Calculated properties

- RhCo, (110) film, about 9 Å thick ({100} on the underlying cubic axes), with Al for the outermost Co: DFT-PBEsol mean distance to the nearest neighbour 2.548 Å, height between the outermost atoms 7.525 Å, distance from a replaced site to the nearest atom of the rest of the film 2.555 Å
- AgPd6Zn2(010) (space group Fmmm, No. 69), 10.9 Å film: DFT (r2SCAN) mean distance to the nearest neighbour 2.635 Å, distance between the film's outermost nuclei 8.895 Å, shortest distance between two atoms 2.601 Å
- O4ScW(010) (space group Cmmm, No. 65), 10.4 Å film: DFT (r2SCAN) mean distance to the nearest neighbour 1.965 Å, distance between the film's outermost nuclei 9.548 Å, shortest distance between two atoms 1.912 Å
- AgAuPdSn(110) (space group F-43m, No. 216), 18.4 Å film: DFT (r2SCAN) mean distance to the nearest neighbour 2.806 Å, distance between the film's outermost nuclei 16.97 Å, shortest distance between two atoms 2.725 Å
- PdSiTi(001) (space group Pnma, No. 62), 3.7 Å film: DFT (r2SCAN) mean distance to the nearest neighbour 2.421 Å, distance between the film's outermost nuclei 2.014 Å, shortest distance between two atoms 2.359 Å
- Ni2Si (space group P-62m), (10-10) surface, 22.1 Å film: DFT (r2SCAN) mean distance to the nearest neighbour 2.316 Å, distance between the film's outermost nuclei 20.54 Å, shortest distance between two atoms 2.271 Å
- MoO8VW2(100) (space group Cmm2, No. 35), 10.2 Å film: DFT (r2SCAN) (remark: doubtful) mean distance to the nearest neighbour 1.901 Å, distance between the film's outermost nuclei 9.455 Å, shortest distance between two atoms 1.773 Å
- SnZnO2 (space group Pm), (010) surface, 15.3 Å film: DFT (r2SCAN) mean distance to the nearest neighbour 1.995 Å, distance between the film's outermost nuclei 13.74 Å, shortest distance between two atoms 1.883 Å
- Sc6In2N (space group Fm-3m), (111) surface, 5.1 Å film: DFT (r2SCAN) mean distance to the nearest neighbour 2.417 Å, distance between the film's outermost nuclei 2.648 Å, shortest distance between two atoms 2.204 Å
- AlGa2NP2(100) (space group I-4m2, No. 119), 3.6 Å film: hybrid DFT (HSE06) mean distance to the nearest neighbour 2.082 Å, distance between the film's outermost nuclei 3.721 Å, shortest distance between two atoms 1.844 Å
- Ca2Hf3O8(110) (space group C2/m, No. 12), 10.9 Å film: DFT (r2SCAN) mean distance to the nearest neighbour 2.043 Å, distance between the film's outermost nuclei 9.653 Å, shortest distance between two atoms 1.863 Å
- As4BeCdSn2(100) (space group I-4, No. 82), 5.8 Å film: hybrid DFT (HSE06) mean distance to the nearest neighbour 2.415 Å, distance between the film's outermost nuclei 5.433 Å, shortest distance between two atoms 2.209 Å
- Mo2Ru3Ni (space group P3m1), (11-20) surface, 5.4 Å film: DFT (r2SCAN) mean distance to the nearest neighbour 2.495 Å, distance between the film's outermost nuclei 3.999 Å, shortest distance between two atoms 2.377 Å
- FeIrTi2(110) (space group Fm-3m, No. 225), 6.4 Å film: DFT-PBEsol mean distance to the nearest neighbour 2.538 Å, distance between the film's outermost nuclei 4.341 Å, shortest distance between two atoms 2.428 Å
- Ag2Cu3(100) (space group P4/mmm, No. 123), 6.9 Å film: DFT (r2SCAN) mean distance to the nearest neighbour 2.516 Å, distance between the film's outermost nuclei 5.656 Å, shortest distance between two atoms 2.373 Å
- V7Co6 (space group R-3m), (10-11) surface, 4.0 Å film: DFT (r2SCAN) mean distance to the nearest neighbour 2.296 Å, distance between the film's outermost nuclei 3.194 Å, shortest distance between two atoms 2.255 Å
- InGa3N2Sb2 (space group R3m), (11-20) surface, 7.6 Å film: DFT (r2SCAN) mean distance to the nearest neighbour 2.201 Å, distance between the film's outermost nuclei 7.285 Å, shortest distance between two atoms 1.870 Å
- Co3Ni4Pt2(110) (space group C2/m, No. 12), 9.7 Å film: DFT-PBEsol mean distance to the nearest neighbour 2.446 Å, distance between the film's outermost nuclei 8.545 Å, shortest distance between two atoms 2.394 Å
- VRh3 (space group P63/mmc), (0001) surface, 12.8 Å film: DFT (r2SCAN) mean distance to the nearest neighbour 2.558 Å, distance between the film's outermost nuclei 10.65 Å, shortest distance between two atoms 2.495 Å
- InPd2Sb(001) (space group P2_1/c, No. 14), 15.4 Å film: DFT-PBEsol mean distance to the nearest neighbour 2.647 Å, distance between the film's outermost nuclei 14.43 Å, shortest distance between two atoms 2.556 Å
- Rh2W(001) (space group I4_1/amd, No. 141), 22.9 Å film: DFT (r2SCAN) mean distance to the nearest neighbour 2.659 Å, distance between the film's outermost nuclei 21.05 Å, shortest distance between two atoms 2.573 Å
- CrRh2(001) (space group I4_1/amd, No. 141), 22.6 Å film: DFT-PBEsol mean distance to the nearest neighbour 2.607 Å, distance between the film's outermost nuclei 20.68 Å, shortest distance between two atoms 2.585 Å
- PtS6SnTa (space group Cm, No. 8), two-dimensional crystal, 1 layer: r²SCAN+rVV10 mean distance to the nearest neighbour 2.425 Å, height between the outermost atoms 2.862 Å, lattice constant a 3.527 Å, lattice constant b 18.82 Å
- AgCo3Cu2(11-20) (space group P3m1, No. 156), 3.8 Å film: DFT (r2SCAN) mean distance to the nearest neighbour 2.374 Å, distance between the film's outermost nuclei 3.042 Å, shortest distance between two atoms 2.120 Å
- Pd6Al5 (space group Immm), (001) surface, 6.4 Å film: DFT (r2SCAN) mean distance to the nearest neighbour 2.560 Å, distance between the film's outermost nuclei 4.425 Å, shortest distance between two atoms 2.497 Å
- AlCaNi(010) (space group Pbcm, No. 57), 15.0 Å film: DFT (r2SCAN) mean distance to the nearest neighbour 2.568 Å, distance between the film's outermost nuclei 14.12 Å, shortest distance between two atoms 2.324 Å
- AgAsS(001) (space group Pnma, No. 62), 14.8 Å film: DFT (r2SCAN) mean distance to the nearest neighbour 2.290 Å, distance between the film's outermost nuclei 13.91 Å, shortest distance between two atoms 2.127 Å
- Ca5GaZn4(110) (space group P4/mmm, No. 123), 10.2 Å film: DFT (r2SCAN) mean distance to the nearest neighbour 3.019 Å, distance between the film's outermost nuclei 8.105 Å, shortest distance between two atoms 2.984 Å
- Co2Hf2In, slab cut parallel to the (100) plane, about 7 Å thick (on the ordered crystal's own axes), with Ni for the outermost Co: DFT-PBEsol mean distance to the nearest neighbour 2.529 Å, height between the outermost atoms 5.498 Å, distance from a replaced site to the nearest atom of the rest of the film 2.521 Å
- Gd2Ge2O7(110) (space group C2/m, No. 12), 16.6 Å film: DFT-PBEsol mean distance to the nearest neighbour 1.843 Å, distance between the film's outermost nuclei 15.55 Å, shortest distance between two atoms 1.733 Å
- Ta2W(001) (space group I4/mmm, No. 139), 4.9 Å film: DFT (r2SCAN) mean distance to the nearest neighbour 2.693 Å, distance between the film's outermost nuclei 2.823 Å, shortest distance between two atoms 2.693 Å
- TaPd3 (space group Pmmn), (100) surface, 9.1 Å film: DFT (r2SCAN) mean distance to the nearest neighbour 2.654 Å, distance between the film's outermost nuclei 6.944 Å, shortest distance between two atoms 2.578 Å